Calculated properties

r2SCAN meta-GGA predicts that the (11-20) surface of SrMgAuAg [R3m] (11.7 Å film) has a mean distance to the nearest neighbour of 2.861 Å, a distance between the film's outermost nuclei of 9.384 Å and a shortest distance between two atoms of 2.670 Å.
r2SCAN meta-GGA gives the (110) surface of TiTaIr2 [P4/mmm] (8.2 Å film) a mean distance to the nearest neighbour of 2.632 Å, a distance between the film's outermost nuclei of 6.698 Å and a shortest distance between two atoms of 2.536 Å.
r2SCAN meta-GGA gives the (101) face of IrCu [P4/nmm] (10.1 Å thick) a mean distance to the nearest neighbour of 2.525 Å, a distance between the film's outermost nuclei of 9.111 Å and a shortest distance between two atoms of 2.425 Å.
HSE06 hybrid DFT predicts that the (010) face of anticotunnite dilithium oxide (7.7 Å thick) has a mean distance to the nearest neighbour of 1.865 Å, a distance between the film's outermost nuclei of 7.025 Å and a shortest distance between two atoms of 1.795 Å.
GGA-PBEsol predicts that a (10-11) film of Zn4Al (about 10 Å thick ({733} on the underlying cubic axes), with Cd for the outermost Zn) has a mean distance to the nearest neighbour of 2.635 Å, a height between the outermost atoms of 10.33 Å and a distance from a replaced site to the nearest atom of the rest of the film of 2.794 Å.
GGA-PBEsol predicts that the (100) surface of PtAl3 [Pnma] (10.2 Å film) has a mean distance to the nearest neighbour of 2.498 Å, a distance between the film's outermost nuclei of 8.630 Å and a shortest distance between two atoms of 2.470 Å.
HSE06 hybrid DFT predicts that the (100) surface of InAl2As2Sb [I-4m2] (6.3 Å film) has a mean distance to the nearest neighbour of 2.533 Å, a distance between the film's outermost nuclei of 4.839 Å and a shortest distance between two atoms of 2.446 Å.
r2SCAN meta-GGA predicts that the (0001) face of ilmenite-type zinc tin trioxide (18.7 Å thick) has a mean distance to the nearest neighbour of 2.006 Å, a distance between the film's outermost nuclei of 16.78 Å and a shortest distance between two atoms of 1.889 Å.